First-principles data

reaction CoH2(g) + e⁻ → CoH⁺(g) + H⁻(g) + e⁻ | r²SCAN-D4//ωB97X-D3(BJ) (remark: not checked against measurements) | thermochemical threshold energy at 0 K 9.77 eV
reaction GeF(NH2)2(g) + e⁻ → Ge(NH2)2⁺(g) + F(g) + 2e⁻ | PBE0-D3(BJ)//ωB97X-D3(BJ) (remark: not checked against measurements) | thermochemical threshold energy at 0 K 11.81 eV
a regular Si-O bond near the interface of amorphous HfO2 on amorphous SiO2, 1.3 Å into the amorphous SiO2 from interface 1, total charge 0, reaction: Si-O + H2 → Si-H + H-O | RPBE (remark: one path at one site in one model; not checked against measurements) | energy of the initial state relative to the neutral site alone and H2 in the gas 0.30 eV | energy of the transition state relative to the neutral site alone and H2 in the gas 4.16 eV
Ti2AlN (space group P63/mmc) | optB86b-vdW on r²SCAN geometries | formation energy -1.28 eV per atom
(0001)-oriented WZ AlN between two shorted SrMoO3(001) electrodes terminated by MoO2 planes, 8 cation planes thick, cubic perovskite SrMoO3 strained to fit the film, single domain | HSE06 band edges on the r²SCAN+rVV10 line-up (remark: this method missed its lab check; an electrode reconstructed; an interface reacted; sensitive to spin) | electron barrier (interface that the polarization points away from) 3.68 eV | electron barrier (interface that the polarization points toward) 2.34 eV | hole barrier (interface that the polarization points away from) 1.95 eV | hole barrier (interface that the polarization points toward) 3.29 eV
atomic H adsorbed on Ir(111) precovered with 1.2 (MeCp) per nm², 1.61 nm² cell | r²SCAN+rVV10//rev-vdW-DF2 (remark: the same calculation in rev-vdW-DF2 missed its lab check on clean surfaces) | formation energy (against H2(g)) -0.54 eV
gas-phase protolysis SiH3N(CH3)2 + N2H4 → SiH2(N(CH3)2)(NHNH2) + H2 | r²SCAN-D4//ωB97X-D3(BJ) | reaction enthalpy at 298 K -63.6 kJ/mol
low-density amorphous InGaZnO4 (5.53 g/cm³), In atom (with a share of the trapped electrons; neighbours O at 2.11, 2.14, 2.21, 2.24 and 2.34 Å; nearest metal In at 3.03 Å; 4.46 Å from the defect) at interstitial H (charge -1; as a hydroxyl; nearest metals Ga at 2.4 Å, In at 2.8 Å, In at 2.8 Å, Ga at 2.9 Å and Zn at 2.9 Å) | r2SCAN meta-GGA (remark: not checked against measurements; a learned potential made the glass; it may ionize in a larger cell; metals trap two of the electrons, and in HSE06 such forms are almost never as stable as charge +1; includes a lasting rearrangement of the glass; without the cell's charged background, about 0.2 eV higher per unit of positive charge; with the core hole its sign may differ) | initial-state In 1s binding-energy shift (relative to its element's mean in the defect-free film) 0.32 eV | initial-state In 1s binding-energy shift (relative to the same atom without the defect) 0.13 eV
gaseous Zr2(dmap)2(OiPr)6, from the crystal with space group P-1, 2 formula units per primitive cell, an ordered model of a disordered crystal | rev-vdW-DF2 | dipole moment 4.36 D | mean Zr-O bond length 2.115 Å | mean Zr-N bond length 2.532 Å | mean bridged Zr-Zr distance 3.298 Å
Pd/1H-TaS2 monolayer with one upper-face S monovacancy (one Pd atom, no substrate) | RPBE on rev-vdW-DF2 geometries (remark: the same calculation in r2SCAN+rVV10 missed its lab check) | binding energy (at its deepest site, against the free atom, positive if bound) 2.95 eV | energy relative to the free atom (at the transition state for passing through) -0.44 eV | energy relative to an adatom on the pristine sheet (at its deepest site) -0.65 eV | energy relative to an adatom on the pristine sheet (at the transition state for passing through) 1.86 eV
hexagonal close-packed Ru(10-10) with one Ta adsorbate per cell, as-cut d_12 = 0.78 Å, 92 Å² surface cell | r2SCAN meta-GGA (remark: not checked against measurements) | fraction of reflected electrons that keep their in-plane wavevector 0.61 | fraction of electrons reflected into another band 0.53
surface reaction SiHOH_ads → OH_ads + SiH_ads over W(110) | r²SCAN+rVV10//rev-vdW-DF2 (remark: not checked against measurements) | reaction energy (each species adsorbed separately) -0.28 eV
organosilicate glass (SiCOH) with CH3/Si = 1 (Si22C22O33H66 model), reaction Si-O + HCl → Si-Cl + H-O of one molecule with one Si-O bond, site selected as typical, Si–O distance 1.63 Å, first shell of 3 O and 1 C for the attacked Si and 2 Si for the leaving O, Si–O–Si = 133° | r²SCAN+rVV10 (remark: the glass is a bond-switching model) | zero-point correction to the energy of the molecule beside the bond before it reacts (relative to the free gas and the empty glass) 0.06 eV | zero-point correction to the reaction energy (from the free gas and the empty glass) 0.13 eV
hydroxylated α-quartz SiO2(0001) (9.7 geminal OH/nm²), surface Si atom (bonded to 4 O; 1.0 Å below the surface's top heavy atom; one of 7 alike) | HSE06 ΔSCF on r²SCAN+rVV10 geometries (remark: its lab check passed, but had no case like this) | core-level Si 2p3/2 binding energy (from the vacuum level, calibrated to one measured line) 108.74 eV | core-level Si 2p3/2 binding-energy shift (relative to the substrate's own line) 0.01 eV
the reaction RuHCl3* → RuCl3* + H* on Al-terminated RuAl(100) | rev-vdW-DF2 | Ru-H distance in the transition state (breaking bond) 2.05 Å | magnitude of the transition state's imaginary frequency (rigid slab) 508 cm-1 | net Bader charge on the adsorbate in the transition state -3.04 e | zero-point correction to the forward barrier -0.11 eV
clean Mo(110), reaction F* + SiF3* → SiF4 (ligand's removal by a reducing agent's fragment; following SiF4 → SiF3* + F*; the grafted Si is bonded to three Mo of the surface), periodic surface cell, 1.12 nm² | RPBE//r²SCAN+rVV10 (remark: not checked against measurements) | reaction energy (to the separated products) 0.34 eV | reaction energy (to the adsorbed products, before desorption) 0.60 eV | desorption energy of the gaseous product -0.26 eV
sublimation of Re2(CO)10, crystalline molecular solid, C2/c symmetry, primitive-cell Z = 2 | rev-vdW-DF2 (remark: this method missed its lab check on differences between like compounds; probably too high, as the crystal has no thermal expansion or disorder) | sublimation entropy at 298 K and 1 bar 227 J/(mol K)
zinc-blende InP (space group F-43m), Au on In's site, charge -2, no free-carrier scattering, 1e20 defects/cm³ | r²SCAN + T-matrix and Boltzmann transport (remark: this method missed its lab check on dopants that give free carriers; the defect's scattering is probably a little low) | reduction of the lattice thermal conductivity at 300 K 66 % | added thermal resistivity at 300 K 30 m K/kW
bare rutile-phase SnO2 (110) substrate, surface Sn atom (bonded to 5 O, and to Cl of the adsorbate; 1.5 Å below the adsorbate-free surface's top heavy atom; one of 2 alike) beside the adsorbed product of the step HfCl4 → HfCl3* + Cl*, surface coverage 0.78 nm⁻² | r²SCAN on r²SCAN+rVV10 geometries (remark: the product may have lower forms) | Bader charge of Sn (ground state) 2.49 e | Bader charge of Sn (with the core hole, counting its charge) 2.76 e
GaN (wurtzite), Mg content 8.33% and Ge content 8.33% of cation sites, zero external stress, random alloy modelled by one Ga40Mg4Ge4N48 SQS | r²SCAN+rVV10 | density 5.844 g/cm³ | effective polar phonon frequency (perpendicular to c) 550 cm-1 | effective polar phonon frequency (along c) 524 cm-1
25 cat.% Zr-doped tetragonal HfO2 (P42/nmc), dopants filling adjacent cation planes in turn normal to the polar-phase c axis, supercell of Hf24Zr8O64, σ_ij = 0 for all components | r2SCAN meta-GGA | shortest edge of the pseudocubic cell 5.067 Å | middle edge of the pseudocubic cell 5.067 Å | longest edge of the pseudocubic cell 5.207 Å
isolated neutral Si–In atom pair, lowest-energy spin-unrestricted solution found | scalar-relativistic LDA (remark: unlike r2SCAN's) | net number of unpaired spins (2 Å apart) 1
the reaction CH2CHCH* → CHCHCH* + H* on Ni(111) | harmonic transition-state theory on rev-vdW-DF2 (remark: this method missed its lab check on barriers) | log10 of the forward rate constant in s⁻¹ (200 °C) 9.5 | log10 of the forward rate constant in s⁻¹ (300 °C) 10.2 | log10 of the forward rate constant in s⁻¹ (400 °C) 10.6 | log10 of the backward rate constant in s⁻¹ (300 °C, per site at unit coverages) 8.2
isolated neutral Co–Re atom pair, lowest-energy state found, μ > 0 for Re(δ+) polarity | scalar-relativistic r²SCAN | dipole moment (0.3 Å apart) -1.02 D | dipole moment (0.35 Å apart) -1.14 D | dipole moment (0.4 Å apart) -0.67 D | dipole moment (0.45 Å apart) -0.39 D | dipole moment (0.5 Å apart) -0.26 D | dipole moment (0.6 Å apart) 5.30 D
antiparallel bilayer of ZrS2 on H-MoTe2 sliding from AbA BaC to AbA CbA stacking, anion positions in capital letters, lowest plane first, strained to remove the lattice mismatch | r²SCAN+rVV10 (remark: not checked against measurements; rough, as the gap is nearly or fully closed) | change in the electrostatic potential step (vacuum above minus below) -30.1 mV | switchable 2D polarization (half the magnitude of the change in the vertical dipole per area) 0.133 pC/m | interlayer binding energy (in AbA CbA stacking) 19.95 meV/Å² | sliding barrier (out of AbA CbA stacking) 22.50 meV per unit cell | sliding barrier per area (out of AbA CbA stacking) 2.002 meV/Å² | sliding barrier (out of AbA BaC stacking) 8.57 meV per unit cell
gaseous MoF4(OH)⁺, singlet, cation of: tetrafluoro(hydroxo)molybdenum | ωB97X-D3(BJ) (remark: a structure keeps a stray imaginary mode) | Hirshfeld charge on the Mo atom 1.33 e | Hirshfeld charge on each F atom -0.12 e | Hirshfeld charge on the hydroxo ligand 0.13 e
a-Hf2Si2O5N2, reaction Hf-O + HF → Hf-F + H-O of one molecule with one Hf-O bond, at one 1.89 Å bond picked as typical, with the attacked Hf bonded to 3 O and 2 N, and the leaving O to 1 Si and 1 Hf at an angle of 157° to the bond | PBE0-D3(BJ) on r²SCAN+rVV10 geometries (remark: not checked against measurements; a learned potential made the glass; the search is unsure in glasses with a metal) | energy of the molecule beside the bond before it reacts (relative to the free gas and the empty glass) -0.48 eV
substitutional N at the O site in a-InGaZnO with In:Ga:Zn = 2:2:1, oxygen position formerly bound to gallium (1.83 Å), zinc (1.99 Å) and indium (2.18 Å) | DD-PBE0 (remark: a learned potential made the glass; not checked against measurements, and a related check on crystals missed; one site in one model) | transition level below conduction band (+1/-1) 1.19 eV | transition level above valence band (+1/-1) 2.19 eV
isolated neutral Mn–As atom pair, collision treated classically, repulsive wall only, lowest state found, as a function of relative translational energy | scalar-relativistic PBE0 (remark: not checked against measurements) | momentum-transfer cross section (at 100 eV) 3.73 Å² | momentum-transfer cross section (at 300 eV) 2.30 Å² | momentum-transfer cross section (at 1000 eV) 1.19 Å² | momentum-transfer cross section (at 3000 eV) 0.597 Å²
gas-phase electron-impact dissociative ionization Ti(O)H2 + e⁻ → O⁺ + TiH2 + 2e⁻ | ωB97M-V//ωB97X-D3(BJ) (remark: not checked against measurements) | thermochemical threshold energy at 0 K 20.51 eV
vanadium-for-hafnium substitution in an isolated 1T-phase HfS2 monolayer | r²SCAN+rVV10 + spin-orbit coupling (remark: such values missed their lab check) | transition level above valence band (+2/0) -0.49 eV | transition level below conduction band (+2/0) 2.05 eV | transition level relative to the vacuum level (+2/0) -7.13 eV
isolated neutral P–Rh atom pair, lowest-energy spin-unrestricted solution found | scalar-relativistic PBE0 (remark: unlike r2SCAN's) | net number of unpaired spins (0.7 Å apart) 0.00